Calculated properties

At the WC level, CuAgTi3TeP6O24 (space group R3) shows a calculated band gap of 0.8 eV.